Calculations on the reaction Ti(C2H4)(CH3)Cl2* → Ti(CH3)Cl2* + C2H4* on Al-terminated γ-TiAl(110) with rev-vdW-DF2 yield a Ti-C distance in the transition state (breaking bond) of 3.79 Å, a magnitude of the transition state's imaginary frequency (rigid slab) of 58 cm-1, a net Bader charge on the adsorbate in the transition state of -2.38 e and a zero-point correction to the forward barrier of -0.04 eV.

Calculations on the reaction Ti(CH3)2Cp2* + H* → Ti(CH3)Cp2* + CH4* on Al-terminated Al3Ti(110) with rev-vdW-DF2 yield a Ti-C distance in the transition state (breaking bond) of 2.42 Å, a C-H distance in the transition state (forming bond) of 1.61 Å, a magnitude of the transition state's imaginary frequency (rigid slab) of 1316 cm-1, a net Bader charge on the adsorbate in the transition state of -0.86 e and a zero-point correction to the forward barrier of -0.08 eV.